Computed values

zinc at a Σ = 19 (331)[1-10] symmetrical tilt boundary in an fcc copper bicrystal, substituting for Cu 0.9 Å from the boundary plane, one solute atom per 1.11 nm² | r²SCAN (remark: this method missed its lab check) | E_seg relative to a substitutional site in bulk Cu (negative if bound) -0.05 eV